Computed values

HSE06 run on SeCl4 (C2/c) (remark: it relaxed far from the starting structure) finished: formation enthalpy = -0.34 eV/atom; vs measured: formation enthalpy = -0.4 eV/atom (298 K)
optB86b-vdW run on zinc-blende indium monoarsenide finished: formation enthalpy = -0.20 eV/atom; vs measured: formation enthalpy = -58.6 kJ/mol, or -0.304 eV/atom (298 K)
PBE run on B20 RuGe (P2₁3, cubic) finished: formation enthalpy = -0.26 eV/atom
rev-vdW-DF2 run on La₂ZrS₅ (Pnma, orthorhombic) finished: formation enthalpy = -2.14 eV/atom
RPA run on NbF5 (C2/m), on the r2SCAN+rVV10 structure finished: formation enthalpy = -3.08 eV/atom; vs measured: formation enthalpy = -1814.7 kJ/mol (298 K)
PBE run on RbBiGeS₄ (P2₁/c, monoclinic) finished: formation enthalpy = -0.64 eV/atom
BLYP run on zircon-type yttrium orthoarsenate (I4₁/amd, tetragonal) finished: formation enthalpy = -2.42 eV/atom
revTPSS run on FeCr2O4 (Fd-3m) finished: formation enthalpy = -1.74 eV/atom; vs measured: formation enthalpy = -1444.7 kJ/mol (chromite, 298 K)
vdW-DF3-opt2 run on Bi2Fe4O9 (Pbam) finished: formation enthalpy = -1.38 eV/atom
MS2 run on stannite CZGeSe finished: formation enthalpy = -0.30 eV/atom
HSE06 run on tetragonal bismuth(III) oxychloride (P4/nmm, tetragonal) finished: formation enthalpy = -1.22 eV/atom; vs measured: formation enthalpy = -366.9 kJ/mol (tetragonal, 298 K)
SCAN run on rock-salt SrS (Fm-3m) finished: formation enthalpy = -2.45 eV/atom; vs measured: formation enthalpy = -468.6 kJ/mol